{"formula": "orthorhombic Tl2HgSe2 (010) surface", "sg": "Pbam", "case": "11.4 Å film", "xc": "HISS", "ionization potential (IP) [eV]": 5.79}
{"formula": "monoclinic AgCdGaTe3 (010) surface", "sg": "Cm", "case": "8.9 Å film", "xc": "r2SCAN+D3(BJ)", "ionization potential (IP) [eV]": 5.33}